First-principles data

* CrPd4, (001) film, about 8 Å thick, with Ta for the outermost Cr: HSE06 calculated electronic band gap 0.0 eV
* InAl3GaSb5 (Cm): evGW0@r2SCAN calculated electronic band gap 1.4 eV
* Ca4Ag4Te4I3Cl (Cm): HSE06+D3(BJ) calculated electronic band gap 2.7 eV
* SrPtZn(11-20) surface (P63/mmc), 6.5 Å thick layer: PBEsol calculated electronic band gap 0.0 eV